La2CoAlO6 (R-3, No. 148), valence-band holes
functional: r²SCAN+U + spin-orbit coupling
Seebeck coefficient at 900 K and a carrier concentration of 1e+18 cm⁻³: 900 μV/K
Seebeck coefficient at 900 K and a carrier concentration of 1e+19 cm⁻³: 702 μV/K
Seebeck coefficient at 900 K and a carrier concentration of 1e+20 cm⁻³: 504 μV/K
Seebeck coefficient at 900 K and a carrier concentration of 1e+21 cm⁻³: 306 μV/K

pyrite-type PtBi2 (Pa-3), holes
functional: HSE06 + spin-orbit coupling
Seebeck coefficient at 900 K and a carrier concentration of 1e+18 cm⁻³: 9 μV/K
Seebeck coefficient at 900 K and a carrier concentration of 1e+19 cm⁻³: 10 μV/K
Seebeck coefficient at 900 K and a carrier concentration of 1e+20 cm⁻³: 13 μV/K
Seebeck coefficient at 900 K and a carrier concentration of 1e+21 cm⁻³: 30 μV/K

CaSn5Se6 (C2/m, No. 12), mobile electrons
functional: r²SCAN + spin-orbit coupling
remark: The undoped crystal's own electrons and holes change the coefficient by 10 μV/K or more up to 10¹⁹ per cm³ at 600 K and up to 10¹⁹ at 900 K, and the second set's often at heavier doping and lower temperature too. Those values hang on the gap, and on giving electrons and holes the same relaxation time. r2SCAN usually makes a gap too narrow. HSE06 gives these bands a gap of 0.35 eV
Seebeck coefficient at 900 K and a carrier concentration of 1e+18 cm⁻³: -2 μV/K
Seebeck coefficient at 900 K and a carrier concentration of 1e+19 cm⁻³: -152 μV/K
Seebeck coefficient at 900 K and a carrier concentration of 1e+20 cm⁻³: -203 μV/K
Seebeck coefficient at 900 K and a carrier concentration of 1e+21 cm⁻³: -77 μV/K

InAl2N3 (Cc), holes
functional: r²SCAN + spin-orbit coupling
Seebeck coefficient at 900 K and a carrier concentration of 1e+18 cm⁻³: 807 μV/K
Seebeck coefficient at 900 K and a carrier concentration of 1e+19 cm⁻³: 609 μV/K
Seebeck coefficient at 900 K and a carrier concentration of 1e+20 cm⁻³: 412 μV/K
Seebeck coefficient at 900 K and a carrier concentration of 1e+21 cm⁻³: 220 μV/K

AgCd2InSe4 (I-42m, No. 121), valence-band holes
functional: r²SCAN + spin-orbit coupling
remark: The undoped crystal's own electrons and holes change the coefficient by 10 μV/K or more up to 10¹⁹ per cm³ at 900 K, and the second set's often at heavier doping and lower temperature too. Those values hang on the gap, and on giving electrons and holes the same relaxation time. r2SCAN usually makes a gap too narrow. HSE06 gives these bands a gap of 1.13 eV
Seebeck coefficient at 900 K and a carrier concentration of 1e+18 cm⁻³: 22 μV/K
Seebeck coefficient at 900 K and a carrier concentration of 1e+19 cm⁻³: 477 μV/K
Seebeck coefficient at 900 K and a carrier concentration of 1e+20 cm⁻³: 306 μV/K
Seebeck coefficient at 900 K and a carrier concentration of 1e+21 cm⁻³: 145 μV/K

RbLiMoO4 (Cc), holes
functional: HSE06 + spin-orbit coupling
remark: The holes are so heavy that they may hop rather than move in bands, which the calculation assumes
Seebeck coefficient at 900 K and a carrier concentration of 1e+18 cm⁻³: 867 μV/K
Seebeck coefficient at 900 K and a carrier concentration of 1e+19 cm⁻³: 668 μV/K
Seebeck coefficient at 900 K and a carrier concentration of 1e+20 cm⁻³: 470 μV/K
Seebeck coefficient at 900 K and a carrier concentration of 1e+21 cm⁻³: 273 μV/K

alpha-NaFeO2-type potassium bismuth sulfide, mobile electrons
functional: HSE06 + spin-orbit coupling
Seebeck coefficient at 900 K and a carrier concentration of 1e+18 cm⁻³: -549 μV/K
Seebeck coefficient at 900 K and a carrier concentration of 1e+19 cm⁻³: -352 μV/K
Seebeck coefficient at 900 K and a carrier concentration of 1e+20 cm⁻³: -170 μV/K

Sr4Bi2O (I4mm), holes
functional: r²SCAN + spin-orbit coupling
remark: The undoped crystal's own electrons and holes change the coefficient by 10 μV/K or more up to 10¹⁸ per cm³ at 900 K, and the second set's often at heavier doping and lower temperature too. Those values hang on the gap, and on giving electrons and holes the same relaxation time. r2SCAN usually makes a gap too narrow. HSE06 gives these bands a gap of 0.88 eV
Seebeck coefficient at 900 K and a carrier concentration of 1e+18 cm⁻³: 453 μV/K
Seebeck coefficient at 900 K and a carrier concentration of 1e+19 cm⁻³: 366 μV/K
Seebeck coefficient at 900 K and a carrier concentration of 1e+20 cm⁻³: 184 μV/K
Seebeck coefficient at 900 K and a carrier concentration of 1e+21 cm⁻³: 51 μV/K

hafnium disulfide (P6_3/mmc, No. 194), mobile electrons
functional: HSE06 + spin-orbit coupling
Seebeck coefficient at 900 K and a carrier concentration of 1e+18 cm⁻³: -693 μV/K
Seebeck coefficient at 900 K and a carrier concentration of 1e+19 cm⁻³: -495 μV/K
Seebeck coefficient at 900 K and a carrier concentration of 1e+20 cm⁻³: -300 μV/K
Seebeck coefficient at 900 K and a carrier concentration of 1e+21 cm⁻³: -131 μV/K

Lu3TaO7 (C222_1, No. 20), valence-band holes
functional: r²SCAN + spin-orbit coupling
Seebeck coefficient at 900 K and a carrier concentration of 1e+18 cm⁻³: 791 μV/K
Seebeck coefficient at 900 K and a carrier concentration of 1e+19 cm⁻³: 592 μV/K
Seebeck coefficient at 900 K and a carrier concentration of 1e+20 cm⁻³: 395 μV/K
Seebeck coefficient at 900 K and a carrier concentration of 1e+21 cm⁻³: 204 μV/K

sodalite-type Sr4Al6O12S, mobile electrons
functional: HSE06 + spin-orbit coupling
Seebeck coefficient at 900 K and a carrier concentration of 1e+18 cm⁻³: -529 μV/K
Seebeck coefficient at 900 K and a carrier concentration of 1e+19 cm⁻³: -332 μV/K
Seebeck coefficient at 900 K and a carrier concentration of 1e+20 cm⁻³: -151 μV/K

ordered Hg0.5Zn0.5O (R-3m, No. 166), valence-band holes
functional: HSE06 + spin-orbit coupling
Seebeck coefficient at 900 K and a carrier concentration of 1e+18 cm⁻³: 847 μV/K
Seebeck coefficient at 900 K and a carrier concentration of 1e+19 cm⁻³: 648 μV/K
Seebeck coefficient at 900 K and a carrier concentration of 1e+20 cm⁻³: 450 μV/K
Seebeck coefficient at 900 K and a carrier concentration of 1e+21 cm⁻³: 253 μV/K

K2Al2O3F2 (C2/m, No. 12), mobile electrons
functional: r²SCAN + spin-orbit coupling
Seebeck coefficient at 900 K and a carrier concentration of 1e+18 cm⁻³: -548 μV/K
Seebeck coefficient at 900 K and a carrier concentration of 1e+19 cm⁻³: -351 μV/K
Seebeck coefficient at 900 K and a carrier concentration of 1e+20 cm⁻³: -167 μV/K

LiCaSb (Pnma, No. 62), mobile electrons
functional: HSE06 + spin-orbit coupling
Seebeck coefficient at 900 K and a carrier concentration of 1e+18 cm⁻³: -658 μV/K
Seebeck coefficient at 900 K and a carrier concentration of 1e+19 cm⁻³: -477 μV/K
Seebeck coefficient at 900 K and a carrier concentration of 1e+20 cm⁻³: -283 μV/K
Seebeck coefficient at 900 K and a carrier concentration of 1e+21 cm⁻³: -114 μV/K

antifluorite magnesium plumbide, mobile electrons
functional: r²SCAN + spin-orbit coupling
remark: The undoped crystal's own electrons and holes change the coefficient by 10 μV/K or more up to 10²⁰ per cm³ at 300 K, up to 10²⁰ at 600 K and up to 10²⁰ at 900 K, and the second set's often at heavier doping and lower temperature too. Those values hang on the overlap, and on giving electrons and holes the same relaxation time. r2SCAN can close a real gap. HSE06 gives these bands no gap
Seebeck coefficient at 900 K and a carrier concentration of 1e+18 cm⁻³: -83 μV/K
Seebeck coefficient at 900 K and a carrier concentration of 1e+19 cm⁻³: -87 μV/K
Seebeck coefficient at 900 K and a carrier concentration of 1e+20 cm⁻³: -111 μV/K
Seebeck coefficient at 900 K and a carrier concentration of 1e+21 cm⁻³: -112 μV/K

In2GeSe (I-42d, No. 122), mobile electrons
functional: HSE06 + spin-orbit coupling
Seebeck coefficient at 900 K and a carrier concentration of 1e+18 cm⁻³: -187 μV/K
Seebeck coefficient at 900 K and a carrier concentration of 1e+19 cm⁻³: -105 μV/K